DFT results

tetradymite-type Bi2Te2Se (R-3m) by rev-vdW-DF2 => ρ 7.59 g/cc, energy relative to competing phases -10 meV per atom; vs experiment: density 8.08 g/cm³ (kawazulite, calculated from X-ray cell)
Ba3ScTe5 (P63/mcm) by r2SCAN+rVV10 => ρ 5.90 g/cc, energy relative to competing phases -2 meV per atom, cohesive energy (E_coh) 4.43 eV/atom, N(E_F) 0.15 per eV per atom
Zr4Ni4GaGe2As (I-42m) by r²SCAN => ρ 7.34 g/cc, energy relative to competing phases -4 meV per atom, cohesive energy (E_coh) 5.43 eV/atom
AgRhS2 (R3m) by r2SCAN+rVV10 => ρ 6.37 g/cc, energy relative to competing phases 27 meV per atom, cohesive energy (E_coh) 4.21 eV/atom
Nb5MoInSn (Pmm2) by r²SCAN => ρ 9.02 g/cc, energy relative to competing phases 56 meV per atom, cohesive energy (E_coh) 5.55 eV/atom, N(E_F) 1.17 per eV per atom
Mo2N (R-3m) by rev-vdW-DF2 => ρ 9.53 g/cc, energy relative to competing phases 53 meV per atom, N(E_F) 0.57 per eV per atom; vs experiment: Mo2N (phase not stated): density 9.46 g/cm³
LiNb2O4 (Pnnm) by r²SCAN => ρ 5.44 g/cc, energy relative to competing phases 103 meV per atom, cohesive energy (E_coh) 6.27 eV/atom, N(E_F) 0.46 per eV per atom
TiSCl (Pmmn) by rev-vdW-DF2 => ρ 3.28 g/cc, energy relative to competing phases 16 meV per atom, N(E_F) 0.51 per eV per atom